Calculated properties

formula & symmetry & case & functional & remark & work function [eV] \\
\hline
LaTaSi3 & P63/mmc & (11-20) surface, 12.4 Å film & r2SCAN meta-GGA & - & 4.39 \\
Sr6Rh2Ag & P-31m & (11-20) surface, 3.7 Å film & HSE06 hybrid DFT & - & 2.48 \\
Sc2GaSn3 (001) surface & I41/amd, #141 & 15.1-Å-thick slab & HISS & - & 4.14 \\
CoNiCu (110) surface & P4mm, #99 & 5.2-Å-thick slab & r2SCAN meta-GGA & - & 4.63 \\
Zr3PtNi2Zn3 (10-10) surface & P-62m, #189 & 12.0-Å-thick slab & HSE06 hybrid DFT & - & 3.79 \\
SrReO3 (001) surface & C2/m, #12 & 12.5-Å-thick slab & DFT-LDA & - & 3.80 \\
Y2PdGe (110) surface & P21/m, #11 & 10.0-Å-thick slab & DFT (PBEsol) & - & 4.33 \\
VMo2CrN4 (11-20) surface & P-6m2, #187 & 4.1-Å-thick slab & DFT-LDA & - & 4.58 \\
Li2PtAl (110) surface & F-43m, #216 & 6.4-Å-thick slab & v2-sregTM & doubtful & 3.79 \\
ordered YTe0.5Se0.5 (110) surface & P4mm, #99 & 5.8-Å-thick slab & vdW-DF3-opt1 & - & 3.42 \\
La3Ir & Pnma & (100) surface, 7.3 Å film & r2SCAN meta-GGA & - & 2.82 \\
HfZrTaS6 & - & P substituting for S (next to 1 Hf and 2 Zr) in a sheet, 1 in 18 & r2SCAN meta-GGA & - & 5.32 \\